DFT results

formula	symmetry	theory	result
Ti4NbRh3	P4/mmm	r2SCAN meta-GGA	Im ε$_{inter}$ at ħω = 3 eV 20; Im ε$_{inter}$ at ħω = 5 eV 12
Ca2Mg3Ag4	Cmce	r2SCAN meta-GGA	Im ε$_{inter}$ at ħω = 3 eV 2.5; Im ε$_{inter}$ at ħω = 5 eV 3.6
Ca2Pt3CuAl4	P-4m2	r2SCAN meta-GGA	Im ε$_{inter}$ at ħω = 0.5 eV 103; Im ε$_{inter}$ at ħω = 0.75 eV 70; Im ε$_{inter}$ at ħω = 1 eV 46; Im ε$_{inter}$ at ħω = 1.25 eV 32; Im ε$_{inter}$ at ħω = 1.5 eV 21; Im ε$_{inter}$ at ħω = 2 eV 11
LaY2ScO	P4/mmm	r2SCAN meta-GGA	Im ε$_{inter}$ at ħω = 0.5 eV 65; Im ε$_{inter}$ at ħω = 0.75 eV 42; Im ε$_{inter}$ at ħω = 1 eV 28; Im ε$_{inter}$ at ħω = 1.25 eV 27; Im ε$_{inter}$ at ħω = 1.5 eV 23; Im ε$_{inter}$ at ħω = 2 eV 15
LaRu2	P63/mmc	r2SCAN meta-GGA	Im ε$_{inter}$ at ħω = 0.5 eV 96; Im ε$_{inter}$ at ħω = 0.75 eV 85; Im ε$_{inter}$ at ħω = 1 eV 54; Im ε$_{inter}$ at ħω = 1.25 eV 43; Im ε$_{inter}$ at ħω = 1.5 eV 46; Im ε$_{inter}$ at ħω = 2 eV 33
Ir$_2$CuInB	P4/mmm	r2SCAN meta-GGA	Im ε$_{inter}$ at ħω = 3 eV 10; Im ε$_{inter}$ at ħω = 5 eV 8.6
Ba$_7$Bi$_2$AsO$_2$	I4/mmm	r2SCAN+rVV10	Im ε$_{inter}$ at ħω = 3 eV 8.5; Im ε$_{inter}$ at ħω = 5 eV 5.8
La2PtTe	R3m	r2SCAN+rVV10	Im ε$_{inter}$ at ħω = 3 eV 8.3; Im ε$_{inter}$ at ħω = 5 eV 6.8
Rb$_5$GaAs$_2$	R$\bar{3}$m	r2SCAN+rVV10	Im ε$_{inter}$ at ħω = 3 eV 2.9; Im ε$_{inter}$ at ħω = 5 eV 2.0
Ca3Pd5Ga2	P4/mbm	r2SCAN meta-GGA	Im ε$_{inter}$ at ħω = 0.5 eV 65; Im ε$_{inter}$ at ħω = 0.75 eV 51; Im ε$_{inter}$ at ħω = 1 eV 45; Im ε$_{inter}$ at ħω = 1.25 eV 26; Im ε$_{inter}$ at ħω = 1.5 eV 14; Im ε$_{inter}$ at ħω = 2 eV 10
SrNiAl$_4$	Cmcm	r2SCAN meta-GGA	Im ε$_{inter}$ at ħω = 3 eV 14; Im ε$_{inter}$ at ħω = 5 eV 5.4
ordered SrMg$_{0.8}$Zn$_{0.2}$	P4/mmm	r2SCAN meta-GGA	Im ε$_{inter}$ at ħω = 3 eV 5.0; Im ε$_{inter}$ at ħω = 5 eV 1.8
Ca$_2$PtAg	Fm$\bar{3}$m	r2SCAN meta-GGA	Im ε$_{inter}$ at ħω = 0.5 eV 32; Im ε$_{inter}$ at ħω = 0.75 eV 15; Im ε$_{inter}$ at ħω = 1 eV 17; Im ε$_{inter}$ at ħω = 1.25 eV 14; Im ε$_{inter}$ at ħω = 1.5 eV 21; Im ε$_{inter}$ at ħω = 2 eV 11
TiNi$_9$Al$_2$	P4/mmm	r2SCAN meta-GGA	Im ε$_{inter}$ at ħω = 0.5 eV 32; Im ε$_{inter}$ at ħω = 0.75 eV 45; Im ε$_{inter}$ at ħω = 1 eV 46; Im ε$_{inter}$ at ħω = 1.25 eV 59; Im ε$_{inter}$ at ħω = 1.5 eV 57; Im ε$_{inter}$ at ħω = 2 eV 31
Ni$_5$Zn$_6$	Immm	r2SCAN meta-GGA	Im ε$_{inter}$ at ħω = 0.5 eV 72; Im ε$_{inter}$ at ħω = 0.75 eV 41; Im ε$_{inter}$ at ħω = 1 eV 33; Im ε$_{inter}$ at ħω = 1.25 eV 32; Im ε$_{inter}$ at ħω = 1.5 eV 20; Im ε$_{inter}$ at ħω = 2 eV 12
Cr5B2P	I4/mcm	r2SCAN meta-GGA	Im ε$_{inter}$ at ħω = 3 eV 17; Im ε$_{inter}$ at ħω = 5 eV 11
La$_2$Ir$_9$B$_6$	P6/mmm	r2SCAN meta-GGA	Im ε$_{inter}$ at ħω = 3 eV 13; Im ε$_{inter}$ at ħω = 5 eV 12
CuZnSe$_2$	Pmn2$_1$	r2SCAN meta-GGA	Im ε$_{inter}$ at ħω = 3 eV 0.96; Im ε$_{inter}$ at ħω = 5 eV 4.9
Nb$_6$CuGa	Pm$\bar{3}$	r2SCAN meta-GGA	Im ε$_{inter}$ at ħω = 3 eV 20; Im ε$_{inter}$ at ħω = 5 eV 11
Nb$_3$PTe$_3$	P6$_3$/m	r2SCAN meta-GGA	Im ε$_{inter}$ at ħω = 0.5 eV 42; Im ε$_{inter}$ at ħω = 0.75 eV 29; Im ε$_{inter}$ at ħω = 1 eV 28; Im ε$_{inter}$ at ħω = 1.25 eV 29; Im ε$_{inter}$ at ħω = 1.5 eV 13; Im ε$_{inter}$ at ħω = 2 eV 13
Pd8AgBi2	C2/m	r2SCAN meta-GGA	Im ε$_{inter}$ at ħω = 0.5 eV 109; Im ε$_{inter}$ at ħω = 0.75 eV 68; Im ε$_{inter}$ at ħω = 1 eV 46; Im ε$_{inter}$ at ħω = 1.25 eV 34; Im ε$_{inter}$ at ħω = 1.5 eV 27; Im ε$_{inter}$ at ħω = 2 eV 20
Y$_5$Sc$_3$S$_8$	R$\bar{3}$m	r2SCAN meta-GGA	Im ε$_{inter}$ at ħω = 3 eV 1.2; Im ε$_{inter}$ at ħω = 5 eV 3.8
BaGaAl	C2	r2SCAN meta-GGA	Im ε$_{inter}$ at ħω = 3 eV 15; Im ε$_{inter}$ at ħω = 5 eV 4.9
Cu$_3$ZnTe$_4$	P$\bar{4}$3m	r2SCAN meta-GGA	Im ε$_{inter}$ at ħω = 3 eV 2.3; Im ε$_{inter}$ at ħω = 5 eV 13
Sc$_6$NiRh	I4/mmm	r2SCAN meta-GGA	Im ε$_{inter}$ at ħω = 0.5 eV 56; Im ε$_{inter}$ at ħω = 0.75 eV 40; Im ε$_{inter}$ at ħω = 1 eV 33; Im ε$_{inter}$ at ħω = 1.25 eV 22; Im ε$_{inter}$ at ħω = 1.5 eV 16; Im ε$_{inter}$ at ħω = 2 eV 11
Ni$_4$Al	I4/m	r2SCAN meta-GGA	Im ε$_{inter}$ at ħω = 3 eV 9.0; Im ε$_{inter}$ at ħω = 5 eV 7.2
Hf$_6$RhAs$_2$	P$\bar{6}$2m	r2SCAN meta-GGA	Im ε$_{inter}$ at ħω = 0.5 eV 39; Im ε$_{inter}$ at ħω = 0.75 eV 33; Im ε$_{inter}$ at ħω = 1 eV 30; Im ε$_{inter}$ at ħω = 1.25 eV 26; Im ε$_{inter}$ at ħω = 1.5 eV 29; Im ε$_{inter}$ at ħω = 2 eV 24
YAuZn$_{11}$	C2/m	r2SCAN meta-GGA	Im ε$_{inter}$ at ħω = 3 eV 18; Im ε$_{inter}$ at ħω = 5 eV 4.9
In$_2$BiTe	Cmcm	r2SCAN+rVV10	Im ε$_{inter}$ at ħω = 0.5 eV 29; Im ε$_{inter}$ at ħω = 0.75 eV 24; Im ε$_{inter}$ at ħω = 1 eV 19; Im ε$_{inter}$ at ħω = 1.25 eV 24; Im ε$_{inter}$ at ħω = 1.5 eV 22; Im ε$_{inter}$ at ħω = 2 eV 26
PdCuAu5	Cmmm	r2SCAN meta-GGA	Im ε$_{inter}$ at ħω = 0.5 eV 60; Im ε$_{inter}$ at ħω = 0.75 eV 29; Im ε$_{inter}$ at ħω = 1 eV 17; Im ε$_{inter}$ at ħω = 1.25 eV 14; Im ε$_{inter}$ at ħω = 1.5 eV 13; Im ε$_{inter}$ at ħω = 2 eV 12
ZnAlB	P$\bar{3}$m1	r2SCAN meta-GGA	Im ε$_{inter}$ at ħω = 3 eV 18; Im ε$_{inter}$ at ħω = 5 eV 2.7
La$_3$Sb$_2$S	Immm	r2SCAN+rVV10	Im ε$_{inter}$ at ħω = 0.5 eV 4.7; Im ε$_{inter}$ at ħω = 0.75 eV 1.5; Im ε$_{inter}$ at ħω = 1 eV 0.67; Im ε$_{inter}$ at ħω = 1.25 eV 1.1; Im ε$_{inter}$ at ħω = 1.5 eV 3.7; Im ε$_{inter}$ at ħω = 2 eV 6.9